Calculated properties

According to DFT (r2SCAN), MgZnW2O8 [P2] has a V/N of 11.0 Å³ per atom.
At the DFT (PBEsol) level, Sc substituting for Pd in L12 FePd3 [Pm-3m] (1 in 24) shows a density of electronic states g(E) within roughly 0.4 eV on either side of the Fermi level of 0.985 states/eV per atom, a spin polarization near EF of -55.72 %, a net spin magnetization integrated over the cell of 31.85 μ_B and a maximum spin magnetic moment on a single atom of 3.292 μ_B.
At the DFT (r2SCAN) level, a (001)-oriented surface of Sc₂InN₃ [Cmcm, #63] (6.8 Å film) shows a surface energy σ of 1.19 J m⁻².
At the MACE-MPA-0 (machine-learned potential) level, a neutral Ir-on-Ti antisite in TiTaIr2Co4 [Pmm2] (32-atom cell, from the pure elements) shows a defect formation enthalpy ΔHf of 2.68 eV.